DFT results

With r2SCAN+U+rVV10, we obtain for AgFe2Br6Cl2 (space group P-1) an exfoliation energy per unit area of 11.4 meV Å⁻², an exfoliation energy E_exf of 39 meV/atom, a monolayer E_vac − E_VBM of 7.81 eV and a χ (monolayer) of 7.32 eV. With r²SCAN, we obtain for Ti2V2C3 (space group #12) an E_f of -0.8 eV per atom. With r2SCAN+rVV10, we obtain for Mn2TeSe3 (space group Pm) an absolute local spin moment on Mn including SOC of 3.43 μ_B, an absolute local spin moment on Te including SOC of 0.24 μ_B, an absolute local spin moment on Se including SOC of 0.16 μ_B and a total spin moment M_spin with spin–orbit coupling (SOC) of 6.19 μB per formula unit. With r2SCAN+rVV10 with HSE06 band edges, we obtain for Co(Mg) in Mg2CdZn2Te5 (space group #119) an ε(0/-) − Ev of 1.70 eV and an Ec − ε(0/-) of 0.62 eV. Calculations on the (101) surface of TlCl2 (space group I41/a) (ending in TlCl over Cl, from the bulk band edges) with HSE06 yield an E_vac − E_VBM of 7.2 eV. Calculations on a self-localized electron in ZnMoTeO6 (space group #18) with r2SCAN+rVV10 yield a self-trapping energy of 0.55 eV, a level depth from the CBM (E_CBM − E) of 1.52 eV, a lattice distortion energy of 0.97 eV and a hopping barrier of 0.28 eV. With r²SCAN, we obtain for a (110) slab of MgPtNbO6 (space group #102) (top layer 3 O, then Mg2Pt2Nb2O6) an outward displacement of the outermost O atoms relative to the slab centre of 0.05 angstrom. With PBE0, we obtain for the Ca(Hf)–La(Hf) complex in monoclinic hafnia (space group #14) (remark: the host may rearrange around Ca_Hf–La_Hf(0); the host may rearrange around Ca_Hf–La_Hf(-1)) an ε(0/-) − Ev of 1.17 eV. Calculations on Se(S) in r-boron monosulfide (growth conditions most conducive to defect formation) with r2SCAN+rVV10 with HSE06 band edges yield an energy of formation for net charge 0 with the electron chemical potential at the VBM of 0.08 eV. With HSE06, we obtain for the Ga(Zr)–N(O) complex in m-zirconium dioxide a total magnetisation (charge state +4) of 0 μ_B, a total magnetisation (charge state +3) of 1 μ_B, a total magnetisation (charge state +2) of 0 μ_B and a total magnetisation (charge state -2) of 0 μ_B. Calculations on a (100) slab of Ba2Cu(PO4)2 (space group #12) (top layer half a layer of Cu, then O) with r²SCAN yield an outward displacement of the outermost Cu atoms relative to the slab centre of -0.81 angstrom. With r2SCAN+rVV10 with HSE06 band edges, we obtain for Bi(P) in Sr2ZnBiP (space group #11) (growth conditions most conducive to defect formation) a ΔHf (EF = E_VBM + Eg/2) of 0.99 eV. With r²SCAN, we obtain for the (001) surface of La5Gd3O12 (space group P1) (ending in LaO2 over La2O, from the bulk band edges) an E_vac − E_CBM of 0.5 eV. With HSE06, we obtain for a (100) slab of TiP2S6 (space group #43) (top layer half a layer of S, then S, P, half a layer of S and Ti, from the bulk band edges) an E_vac − E_VBM of 6.7 eV. With r²SCAN, we obtain for neutral V(Ga) in Ga7AlO12 (space group #2) (2i site at (0.41, 0.41, 0.8), Ga-rich conditions) a formation enthalpy of 9.5 eV. With r2SCAN with HSE06 band edges, we obtain for Bi on N's site in antiperovskite Ca3BiN (space group Pm-3m) a no. of unpaired e⁻ (charge +1) of 1 and a no. of unpaired e⁻ (charge 0) of 0.00.